DFT results

- SnMg<sub>2</sub>GeN<sub>4</sub> in Pmn2<sub>1</sub>, -0.5% axial strain in the [100] direction: PBEsol total (electronic + ionic) dielectric constant 9.8
- SnPbCdSe<sub>3</sub> in P3m1: PET-MAD-S 1.6 (machine-learned potential) cell volume per atom 26.6 A^3/atom
- Cu2AlTlSe4 in I-4: HSE06 computed band gap E<sub>g</sub> 0.71 eV
- Ni<sub>8</sub>MoCr in P4/m: PBEsol+DMFT largest long-lived d-shell local moment in the paramagnetic state 0.955 μB, max. instantaneous d moment 2.343 μB, quasiparticle mass enhancement 1/Z 1.651
- HfRu2Ti in P4/mmm: mBEEF computed band gap E<sub>g</sub> 0.00 eV
- Mg<sub>4</sub>KSb<sub>3</sub> in P4/mmm: PBEsol (remark: without LO-TO splitting) top zone-centre optical mode 273 1/cm
- SrSbNO<sub>2</sub> in Ima2: MACE-MPA-0+D3(BJ) (machine-learned potential) (remark: without LO-TO splitting) top zone-centre optical mode 836 1/cm
- AlGa<sub>3</sub>InAs<sub>2</sub>Sb<sub>3</sub> in Cm, at 4.5 GPa: GLLB-SC computed smallest valence-to-conduction band gap at the same k-point 0.966 eV
- In<sub>4</sub>N<sub>2</sub>PAs in P3m1: PBEsol+D3(BJ) density of electronic states g(E) within roughly 0.2 eV on either side of the Fermi level 0.102 states/eV per atom
- PdHf<sub>2</sub>Si<sub>2</sub> in Immm, at 3 GPa: r2SCAN density of electronic states g(E) within roughly 0.2 eV on either side of the Fermi level 0.483 states/eV per atom
- Ag<sub>2</sub>Rb<sub>2</sub>SeTe in P-6m2, in the K<sub>2</sub>Ag<sub>2</sub>SeTe lattice: HSE06 computed smallest valence-to-conduction band gap at the same k-point 0.973 eV
- Ga<sub>3</sub>In<sub>2</sub>As<sub>4</sub>Sb in R3m, (0001) biaxial strain, ε = -2%: HSE06 strain-induced change in total energy 8.786 meV atom⁻¹, direction-averaged in-plane stress σ<sub>ip</sub> (positive for tension) -2.754 GPa
- Zn<sub>2</sub>LaSrSi<sub>2</sub> in P-3m1: HSE06 (remark: doubtful: the average over energy may be far from the value at the Fermi level itself, and can even change the other way) density of electronic states g(E) within roughly 0.2 eV on either side of the Fermi level 0.333 states/eV per atom
- AgPd<sub>8</sub> in I4/mmm: PBEsol Debye temperature Θ<sub>D</sub> from the average sound velocity 297.9 K
- PtScLaSi<sub>2</sub> in I-4m2: HSE06 density of electronic states g(E) within roughly 0.2 eV on either side of the Fermi level 0.232 states/eV per atom
- Sn<sub>3</sub>Ca<sub>4</sub>As<sub>5</sub> in Cm: rev-vdW-DF2 (remark: doubtful: it includes the strain energy of another functional's geometry) E<sub>mix</sub> (ref. CaSn<sub>2</sub> and CaAs<sub>2</sub>, both Cmcm) 11.71 meV atom⁻¹